r²SCAN gives a neutral Ru vacancy in RhRuS4 in P21/c (Ru-rich) a defect formation energy (no ionic relaxation) of 1.51 eV and a ΔM_net of 0.0 μ_B.
r²SCAN+U predicts that V_Na⁰ in tetragonal Na2CaUF8 in I-4m2 (site 2a at 0 0 0, Na-rich) has a defect formation enthalpy ΔHf of 4.16 eV.
r²SCAN with HSE06 band edges predicts that V_Cu in triclinic Cu2ZnSnSeS3 in P1 (site 1a at 0.21 0.74 0.47, in the growth that favours it most) has a formation energy at the VBM for charge state 0 of 1.01 eV and a formation energy at the VBM for charge state -1 of 1.07 eV.
r²SCAN predicts that a (100)-oriented tetragonal Pd21Ge8 surface in I41/a (top layer a half-occupied layer of Pd, then Pd and Pd) has a Δz of surface Pd (positive away from the slab center) of -0.28 Å.